Computed values

BeHgTe2 [I-42d], carriers: electrons; PBEsol, with HSE06's band energies; electron mobility from full matrix elements, along the best axis 220 cm²/(V s); electron mobility in the basal plane, where the crystal is tetragonal, trigonal or hexagonal 220 cm²/(V s); weighted electron mobility, the mobility times the density-of-states mass to the power 3/2 45 cm²/(V s); momentum relaxation time of electrons 32 fs; size of the Seebeck coefficient with 10¹⁸ electrons per cm³, by that model 390 μV/K; electrons' density-of-states mass on HSE06's bands 0.40 mₑ
Cd3AsI3 [Pm], carriers: electrons; PBEsol, with HSE06's band energies; electron mobility from full matrix elements, along the best axis 310 cm²/(V s); weighted electron mobility, the mobility times the density-of-states mass to the power 3/2 20 cm²/(V s); momentum relaxation time of electrons 29 fs; size of the Seebeck coefficient with 10¹⁸ electrons per cm³, by that model 270 μV/K; acoustic phonons' share of the electrons' resistance, to the nearest 5% 0.00 %; electrons' density-of-states mass on HSE06's bands 0.18 mₑ